GGA-PBEsol run on beta-TaNO finished: mean distance from Ta to its 7 nearest neighbours = 2.088 Å